monoclinic HfO₂, pair made of sulfur replacing oxygen and zirconium replacing hafnium, charge -1, spin 1/2, on the O site with 3 Hf at a mean 2.08 Å, about C1 symmetry, nucleus: S with 3 Hf at 2.37 to 3.06 Å, 1 Zr at 2.40 Å and 2 O at 2.68 to 2.70 Å, part of the defect, 2.4 Å from the atom with the most spin | HSE06 | quadrupole coupling eQVzz/h of ³³S -7.51 MHz | field-gradient asymmetry η 0.12 | net spin on the atom (in its Voronoi cell) 0.020 electrons | net s spin on the atom (in its PAW sphere) -0.001 electrons | net p spin on the atom (in its PAW sphere) -0.005 electrons | net d spin on the atom (in its PAW sphere) 0.005 electrons
α-quartz SiO₂, pair made of phosphorus replacing silicon and sulfur replacing oxygen, charge 0, spin 1/2, about C1 symmetry, nucleus: S with 1 Si at 2.06 Å and 1 P at 2.23 Å, part of the defect, 2.23 Å from the atom with the most spin | r2SCAN on HSE06 geometries (remark: this charge is never the stable one) | quadrupole coupling eQVzz/h of ³³S 23.3 MHz | net spin on the atom (in its Voronoi cell) 0.339 electrons
4H-SiC in No. 186, pair made of sulfur replacing carbon and the silicon vacancy, 4H polytype, charge +1, spin 3/2, on the hexagonal site of Si and the quasi-cubic site of C, about Cs symmetry, nucleus: S with 3 Si at 2.19 to 2.20 Å, part of the defect, 3.01 Å from the atom with the most spin | r2SCAN on HSE06 geometries (remark: a state with opposed spins is lower; the ground state is unsure) | quadrupole coupling eQVzz/h of ³³S 7.20 MHz | net spin on the atom (in its Voronoi cell) 0.101 electrons
C in No. 227, sulfur at a substitutional site, charge -1, spin 1/2, about C2v symmetry, nucleus: S with 4 C at 1.71 to 1.80 Å, part of the defect and with the most spin | HSE06 (remark: probably depends on the cell's size) | quadrupole coupling eQVzz/h of ³³S 13.2 MHz | field-gradient asymmetry η 0.73 | net spin on the atom (in its Voronoi cell) 0.267 electrons | net s spin on the atom (in its PAW sphere) 0.007 electrons | net p spin on the atom (in its PAW sphere) 0.133 electrons | net d spin on the atom (in its PAW sphere) 0.069 electrons
ZnO, pair made of copper replacing zinc and sulfur replacing oxygen, charge +2, spin 1/2, about C1 symmetry, nucleus: S with 1 O at 1.65 Å, 1 Cu at 2.18 Å and 2 Zn at 2.38 to 2.41 Å, part of the defect, 2.18 Å from the atom with the most spin | HSE06 | quadrupole coupling eQVzz/h of ³³S -46.1 MHz | field-gradient asymmetry η 0.51 | net spin on the atom (in its Voronoi cell) 0.184 electrons | net s spin on the atom (in its PAW sphere) 0.011 electrons | net p spin on the atom (in its PAW sphere) 0.127 electrons | net d spin on the atom (in its PAW sphere) -0.001 electrons